| Formula | Space group | System | Functional | Remark | Result |
|---|---|---|---|---|---|
| pair of neutral Ar and Xe atoms in vacuum | - | lowest-lying electronic state obtained | scalar-relativistic r2SCAN | - | E(HOMO) at a distance of 0.6 Å -3.73 eV; E(HOMO) at a distance of 0.7 Å -3.62 eV; E(HOMO) at a distance of 0.8 Å -3.72 eV; E(HOMO) at a distance of 0.9 Å -4.29 eV; E(HOMO) at a distance of 1 Å -2.85 eV; E(HOMO) at a distance of 1.1 Å -1.95 eV |
| reduced-density amorphous InGaZnO₄ (ρ = 4.75 g cm⁻³) | - | In atom (neighbours O at 2.06, 2.11, 2.17, 2.19 and 2.25 Å; nearest metal Zn at 2.99 Å; 4.74 Å from the defect) at an O vacancy (charge +1; the missing O was bonded to 2 In and 1 Ga; nearest metals Ga at 1.8 Å, In at 2.3 Å, In at 2.6 Å, Zn at 2.7 Å and Ga at 3.1 Å) | HSE06 on r2SCAN geometries | a learned potential made the glass; this form is never the stable one in HSE06 | Ns↑ − Ns↓ in the atom's PAW sphere 0.003 electrons; p-orbital spin population in the atom's PAW sphere 0.002 electrons; atomic d spin population ρd within the PAW radius 0.000 electrons |
| gaseous AlMe(vinyl) | - | name: methyl(vinyl)aluminium | ωB97M-V//ωB97X-D3(BJ) | - | Al 3p contribution to the orbital occupied by the extra electron at the optimized anion geometry 38 %; Al 3s contribution to the orbital occupied by the extra electron at the optimized anion geometry 35 %; C 2p contribution to the orbital occupied by the extra electron at the optimized anion geometry 10 %; H 1s contribution to the orbital occupied by the extra electron at the optimized anion geometry 5 %; C 2s contribution to the orbital occupied by the extra electron at the optimized anion geometry 4 %; proportion of the added electron's orbital lying outside the occupied shells of the free atoms at the optimized anion geometry 8 % |
| aminated monoclinic HfO2(001), with 3.8 bridging NH2 and 3.8 bridging OH per nm² | - | O atom (in C2H3O2; bonded to C, and to 2 Hf of the surface) of reacted acetic acid (split into C2H3O2 (on Hf) and H (on N)), coverage 0.95 per nm² | PBEsol ΔSCF on r2SCAN+rVV10 geometries | not checked against measurements; the surface is metastable, as it has a lower form; other products may be lower | O 1s BE shift (reference: O attached to C in AcOH vapor) -1.78 eV |
| AlTiN₂ | #141 | Au on the Al site (Au_{Al}), atomically ordered alloy | RPBE on r2SCAN geometries | not checked against measurements | Au impurity formation energy, referenced to bulk Au and bulk Al 6.58 eV |
| ordered Hf₀.₅Zr₀.₅O₂ | #4 | Ge on the Zr site (Ge_{Zr}), atomically ordered alloy | r2SCAN | - | unpaired electron number in the q = +2 state 0.0; unpaired electron number in the q = +1 state 1; unpaired electron number in the q = 0 state 0.0; unpaired electron number in the q = -2 state 0.0 |
| Ni₃Al (trinickel aluminide) | #221 | V_Ni–O complex, O in 4-fold Ni coordination | r2SCAN | not checked against measurements; run without spin, though r2SCAN would give the crystal moments | interstitial O–vacancy binding energy without zero-point correction (positive = attractive) 1.24 eV; E_bind(O_i–vacancy) incl. ZPE (attraction positive) 1.26 eV |
| HfF4(100) | - | reaction Hf(HCOO)* + 3 F* → Hf vacancy + HfF3(HCOO)(g) at a top Hf atom (originally bonded to 6 F), 1.52 nm² cell | rev-vdW-DF2//r2SCAN+rVV10 | not checked against measurements | energy change on desorption of the etch product 3.26 eV |
| hydroxylated monoclinic ZrO₂(1̄11) with 4.5 bridging OH nm⁻² | - | reaction O-H* + Hf(OtBu)4 → O-Hf(OtBu)3* + tBuOH (Hf(OtBu)4 = tetrakis(tert-butoxo)hafnium), surface cell area 1.33 nm², p = 10 Pa | transition-state theory on ωB97M-V//r2SCAN+rVV10 | r2SCAN+rVV10 missed its lab check on sticking probabilities; includes a rearrangement of the surface | log10 of the net rate per site in s⁻¹ at 150 °C, ignoring competing reactions 4.1; log10 of the net rate per site in s⁻¹ at 250 °C, ignoring competing reactions 4.0; log10 of the net rate per site in s⁻¹ at 350 °C, ignoring competing reactions 4.0; log10 of the net rate per site in s⁻¹ at 450 °C, ignoring competing reactions 4.0 |
| P42/nmc-phase Hf₀.₅Zr₀.₅O₂ whose cation sites are 12.5% Y and whose O sites are 3.12% vacant, the vacancies compensating the dopant | - | zero pressure, one Hf₁₄Zr₁₄Y₄O₆₂ SQS | PBEsol | - | pseudocubic lattice parameter, shortest axis 5.099 angstrom; middle pseudocubic lattice parameter 5.102 angstrom; longest edge of the pseudocubic cell 5.137 angstrom |
| the reaction SiI2* → SiI* + I* on Si-terminated ZrSi2(021) (axes c < a < b) | - | - | r2SCAN+rVV10//rev-vdW-DF2 | the same calculation in rev-vdW-DF2 missed its lab check | forward barrier Ea,fwd, referenced to the adsorbed reactant 0.09 eV; TS energy vs. gas-phase reactant -2.73 eV |
| gas-phase dissociative ionization e⁻ + CH2tBu → tBu + CH2⁺ + 2 e⁻ | - | parent molecule: neopentyl radical | CCSD(T)//ωB97X-D3(BJ) | not checked against measurements | 0 K thermochemical limit for the reaction 14.40 eV |
| dissociation of adsorbed SiFI₂ into adsorbed SiI₂ and an adsorbed F atom on Si-terminated IrSi(011) (axes b < a < c) | - | - | harmonic transition-state theory on r2SCAN+rVV10//rev-vdW-DF2 | the same calculation in rev-vdW-DF2 missed its lab check on barriers | log10 k_fwd (s⁻¹) at 200 °C 7.7; log10 k_fwd (s⁻¹) at 300 °C 8.6; log10 k_fwd (s⁻¹) at 400 °C 9.2; log10(k_rev/s⁻¹) at 300 °C, per site at unit coverages 2.7 |
| gaseous GeH3I | - | name: iodogermane | ωB97X-D3(BJ) | - | ZPE correction 0.661 eV; lowest harmonic vibrational wavenumber 271 cm^-1; highest harmonic frequency 2217 cm^-1 |
| bare (0001)-oriented cobalt surface | - | surface Co atom (bonded to H and 9 Co; level with the adsorbate-free surface's top heavy atom; one of 3 alike) beside adsorbed atomic H, surface concentration Γ = 1.19 nm⁻² | RPBE ΔSCF on r2SCAN+rVV10 geometries | its calibration, in a metal, may not carry over; about the mean of a spin-split line | Co 2p3/2 core-level binding energy (CLBE, Fermi-level reference, aligned to one measured peak) 778.15 eV |
| non-crystalline In–Ga–Zn oxide with [In]:[Ga]:[Zn] = 3:1:2 | - | In atom (bonded to 6 O; 2.92 Å from the defect) at interstitial H (charge +1; as a hydroxyl; nearest metals Zn at 2.5 Å, Ga at 2.5 Å, In at 2.6 Å, In at 2.8 Å and In at 2.9 Å) | r2SCAN | not checked against measurements; a learned potential made the glass; without the cell's charged background, about 0.2 eV higher per unit of positive charge; with the core hole its sign may differ | initial-state chemical shift of the In 1s binding energy from its mean in the defect-free film 0.27 eV; defect-induced initial-state shift in the In 1s binding energy of the same atom 0.43 eV |
| SiMe2Cl2 adsorbed on bare α-Al2O3(0001) | - | coverage 0.73 per nm², reacted: split into SiC2H6Cl (on O) and Cl (on Al), 1 Si-Cl bond opened | RPBE-D3//r2SCAN+rVV10 | not checked against measurements; other products may be lower | adsorption energy of the reacted state relative to the gas-phase molecule (negative if exothermic) -1.93 eV |
| MgCp2 adsorbed on bare Si(100), with buckled dimers (p(2×2)) | - | non-dissociative adsorption, θ = 0.85 nm⁻² | r2SCAN+rVV10 | partly dissociated, with a bond stretched by over 18% | net Bader charge of the adsorbate 0.15 e; vacuum level shift upon adsorption -1.35 eV |
| aqueous-phase silicon–nitrogen bond scission by HF with H₃O⁺ participation in silicon oxynitride modeled as the Si(NHSiH₃)(OSiH₃)(OH)-NHSiH₃ cluster | - | extra explicit H2O: 3, etchant: 1 mol/L, preassociated, mechanism: associative | ωB97M-V/SMD//B3LYP-D4 | this method missed its lab check | relative Gibbs energy of the pre-reactive complex (25 °C, separated reactants as zero) 16.4 kJ/mol; ΔG at 25 °C from the separated reactants to the first transition state (Si–F bond formation with hydrogen transfer) 26.6 kJ/mol; Gibbs energy change from the separated reactants to the first intermediate (adduct) at 25 °C -9.9 kJ/mol; free energy of intermediate 2 (an adduct) with respect to the isolated reactants at 25 °C -10.0 kJ/mol; ΔG of TS2 vs. separated reactants (H transfer, 25 °C) -8.2 kJ/mol; Gibbs energy of the third reaction intermediate (adduct) minus the summed Gibbs energies of the individual reactants at 25 °C -32.6 kJ/mol |
| ZrF₄(100) in the β phase | - | reaction ZrI2* + F* + HI(g) → ZrI3* + HF(g) at a top Zr atom (originally bonded to 6 F), periodic surface cell, 1.54 nm² in area | ωB97M-V//r2SCAN+rVV10 | not checked against measurements | ligand uptake energy (negative = exothermic) 1.35 eV |
| aqueous half-reaction [RuF(OH)4(H2O)]⁻ + e⁻ ⇌ [RuF(OH)4(H2O)]²⁻ | - | - | ωB97M-V/SMD//B3LYP-D4 with no outer waters and a literature proton hydration energy | this method missed its lab check; the method's mean absolute error on like measurements is 0.49 V | standard electrode potential relative to the standard hydrogen electrode (SHE) -0.22 V |
| Rh (rhodium metal) | #225 | B interstitial at the 60° 1/2⟨110⟩ dislocation, 1/2⟨110⟩(111) slip system, dislocation line along ⟨110⟩, one defect every 8.0 Å along the dislocation | RPBE on PBEsol geometries | the same calculation in r2SCAN missed its lab check in other metals | binding energy to the dislocation (positive = attractive) 0.67 eV |
| SiO₂ on a Si(110) substrate | - | Si dangling bond (backed by three Si, a centre of the Pb family) near the interface, 0.8 Å into the Si from interface 2, total charge 0, reaction: Si• + H2 → Si-H + H | HISS | one path at one site in one model; the released atom ends up bonded, not free; the same calculation in HSE06 missed its lab check | Ea (forward) 1.19 eV; activation energy of the reverse reaction 0.44 eV; energy change of the reaction (products minus reactants) 0.75 eV |
| O vacancy in a stack of monoclinic ZrO₂(010) sandwiched between TiN(001) electrodes | - | site in the monoclinic-phase ZrO₂ film with 3 Zr bonds, 9.8 Å from the electrode's outermost plane at interface 1, 9.2×10¹³ cm⁻² | HSE06 | one site in one model | charge state adopted at the electrode's Fermi energy 0.00 e; Bader electrons gained by the electrode from the defect 0.00; minimum Zr–Zr separation across the vacancy 3.34 angstrom |
| amorphous In-Ga-Zn oxide (In:Ga:Zn = 2:1:3) | - | O vacancy holding one H (charge 0; as H on metal; the missing O was bonded to 3 In and 1 Zn; nearest metals In at 2.0 Å, In at 2.1 Å, Zn at 2.4 Å, Zn at 3.2 Å and Zn at 3.2 Å) | HSE06 | not checked against measurements; a learned potential made the glass; it may ionize in a larger cell | energy measured from the midpoint of the two neighbouring charge states' energies (never thermodynamically stable if positive) 0.54 eV |
| a-Ga-Zn-O (cation ratio Ga:Zn = 1:1) | - | Zn atom (bonded to 4 O; 2.47 Å from the defect) at interstitial H (charge +1; as a hydroxyl; nearest metals Zn at 2.4 Å, Zn at 2.4 Å, Zn at 2.5 Å, Ga at 2.6 Å and Ga at 2.7 Å) | HSE06 on r2SCAN geometries | such values missed their lab check; a learned potential made the glass; includes a lasting rearrangement of the glass; the sign means little, as η is near 1 | ⁶⁷Zn quadrupole coupling constant (C_Q) -17.9 MHz |
| W at the Σ7(321)[1̄11] symmetric tilt GB in bcc Mo | - | segregant areal density 1.08 nm^-2 | r2SCAN | this method missed its lab check; the solute's site lies off the boundary plane | E_seg at the most stable site (reference: most stable site in bulk Mo, negative = bound) 0.03 eV |
| polar Pca2₁ phase of HfO₂ with 12.5 cat.% Cr and compensating vacancies on 3.12% of O sites | - | zero pressure, one Hf₂₈Cr₄O₆₂ SQS | r2SCAN+rVV10 | - | crystallographic density 9.824 g cm⁻³; effective infrared-active mode frequency 309 cm^-1 |
| AlCl₃/RuAl(110), clean surface | - | coverage 1.00 per nm², reacted: split into AlCl2 (on Ru) and Cl (on Al and Ru), 1 Al-Cl bond opened | vdW-DF2 | the same calculation in r2SCAN+rVV10 missed its lab check; counts from the monomer, though the vapour can be largely dimers; other products may be lower | adsorption energy of the reacted state relative to the gas-phase molecule (negative if exothermic) -1.44 eV |
| gas-phase proton-transfer reaction RuOF₄ + HCl → RuOClF₃ + HF | - | - | ωB97X-D3(BJ) | - | length of the first reactant's ruthenium–fluorine bond undergoing reaction 1.83 angstrom; Mayer bond index for the Ru-F bond that reacts in the first reactant 0.83; first reactant's Hirshfeld charge on ruthenium 1.00 e; d(H–Cl) of the reacting bond in the second reactant 1.28 angstrom; MBO of the reacting H–Cl bond in reactant 2 0.99 |
| surface reaction Al(CH₃)₃Cl(ads) + CoCl(ads) → Al(CH₃)₂Cl(ads) + Co(CH₃)Cl(ads) on Al/Co-terminated CoAl(110) | - | - | harmonic transition-state theory on optB88-vdW//rev-vdW-DF2 | the same calculation in rev-vdW-DF2 missed its lab check on barriers; the program warned about an electronic state; the path may rise further; only an estimate, as no saddle converged | base-10 logarithm of the per-site forward rate constant in s⁻¹ at 200 °C and unit coverages 4.4; base-10 logarithm of the per-site forward rate constant in s⁻¹ at 300 °C and unit coverages 5.7; base-10 logarithm of the per-site forward rate constant in s⁻¹ at 400 °C and unit coverages 6.7; log10(k_rev/s⁻¹) at 300 °C, per site at unit coverages 3.4 |
| gas-phase reaction Hf(CH3)2Cp2 + SiH3NHSiH3 → Hf(N(SiH3)2)(CH3)2Cp + CpH | - | second reactant: a molecular model of an imide bridge; surface modeled: silicon nitride | transition-state theory with Eckart tunneling on PBE0-D3(BJ)//ωB97X-D3(BJ) | not checked against measurements | log₁₀ of the rate coefficient in cm³ molecule⁻¹ s⁻¹ at 100 °C in the high-pressure limit -32.6; log₁₀ of the rate coefficient in cm³ molecule⁻¹ s⁻¹ at 200 °C in the high-pressure limit -29.2; log₁₀ of the rate coefficient in cm³ molecule⁻¹ s⁻¹ at 300 °C in the high-pressure limit -26.9; log₁₀ of the rate coefficient in cm³ molecule⁻¹ s⁻¹ at 400 °C in the high-pressure limit -25.3 |